Computed values

At the ωB97M-V/SMD//B3LYP-D4 level, the intermediate in the aqueous cleavage of the Si-N bond of Si(CH3)(OH)2-NHSiH3 (a cluster model of SiCN) by OH⁻ with N(CH3)4⁺ (3 further explicit waters, etchant at 1 mol/L, its parts already together, associative path; at this point: adduct) shows a Si-N Wiberg bond order (bond to the leaving group) of 0.73, an IAO-derived charge of the silicon center of 1.72 e and an IAO charge q(N) of the leaving atom of -1.17 e. At the ωB97M-V/SMD//B3LYP-D4 level, the sixth intermediate in the aqueous cleavage of the Si-N bond of Si(NHSiH3)2F-NHSiH3 (a cluster model of silicon nitride) by water (helped by H2SO4) (3 further explicit waters, etchant at 1 mol/L, its parts already together, associative path; at this point: adduct) shows a Si-N Wiberg bond order (bond to the leaving group) of 0.75 and a WBI of the newly formed Si–O bond of 0.76. According to ωB97M-V/SMD//B3LYP-D4, the second transition state in the aqueous cleavage of the Si-N bond of SiF3-NHSiF3 (a cluster model of silicon nitride) by HF2⁻ (3 further explicit waters, etchant at 1 mol/L, associative path; at this point: 2 H transfers) has a Si-N Wiberg bond order (bond to the leaving group) of 0.70, an IAO-derived charge of the silicon center of 1.99 e and an IAO charge q(N) of the leaving atom of -1.23 e. According to ωB97M-V/SMD//B3LYP-D4, the second intermediate in the aqueous cleavage of the Si-N bond of Si(NH₂)F₂-N(SiH₃)₂ (a cluster model of silicon nitride) by H₃PO₄ with H₃O⁺ (3 further explicit waters, etchant at 1 mol/L, its parts already together, associative path; at this point: adduct) has a Si-N Wiberg bond order (bond to the leaving group) of 0.64, an IAO-derived charge of the silicon center of 1.86 e and an IAO charge q(N) of the leaving atom of -1.33 e. According to ωB97M-V/SMD//B3LYP-D4, the third intermediate in the aqueous cleavage of the Si-N bond of SiF3-NHSiH3 (a cluster model of silicon nitride) by HF (4 further explicit waters, etchant at 1 mol/L, associative path; at this point: adduct) has a Si-N Wiberg bond order (bond to the leaving group) of 0.43, an IAO-derived charge of the silicon center of 1.98 e, an IAO charge q(N) of the leaving atom of -0.94 e and a WBI of the newly formed Si–O bond of 0.43. At the ωB97M-V/SMD//B3LYP-D4 level, the first intermediate in the aqueous cleavage of the Si-N bond of SiF3-N(SiH3)2 (a cluster model of silicon nitride) by water (helped by acetic acid) (3 further explicit waters, etchant at 1 mol/L, associative path; at this point: adduct) shows a Si-N Wiberg bond order (bond to the leaving group) of 0.75, an IAO-derived charge of the silicon center of 1.97 e, an IAO charge q(N) of the leaving atom of -1.33 e and a WBI of the newly formed Si–O bond of 0.59. At the ωB97M-V/SMD//B3LYP-D4 level, the first intermediate in the aqueous cleavage of the Si-N bond of SiCl(OH)2-NHSiH3 (a cluster model of nitride with leftover Cl) by water (helped by NH3) (3 further explicit waters, etchant at 1 mol/L, associative path; at this point: adduct) shows a Si-N Wiberg bond order (bond to the leaving group) of 0.78, an IAO-derived charge of the silicon center of 1.77 e and an IAO charge q(N) of the leaving atom of -1.18 e. According to ωB97M-V/SMD//B3LYP-D4, the intermediate in the aqueous cleavage of the Si-N bond of Si(NH2)2F-N(SiH3)2 (a cluster model of silicon nitride) by OH⁻ with N(CH3)4⁺ (3 further explicit waters, etchant at 1 mol/L, its parts already together, associative path; at this point: adduct) has a Si-N Wiberg bond order (bond to the leaving group) of 0.66, an IAO-derived charge of the silicon center of 1.77 e, an IAO charge q(N) of the leaving atom of -1.32 e and a WBI of the newly formed Si–O bond of 0.53. According to ωB97M-V/SMD//B3LYP-D4, the third transition state in the aqueous cleavage of the Si-N bond of Si(NH2)(OH)2-NH2 (a cluster model of silicon nitride) by two HF (3 further explicit waters, etchant at 1 mol/L, its parts already together, associative path; at this point: Si-F forms) has a Si-N Wiberg bond order (bond to the leaving group) of 0.47, an IAO-derived charge of the silicon center of 1.89 e, an IAO charge q(N) of the leaving atom of -0.76 e and a forming-bond Si–F Wiberg index of 0.13.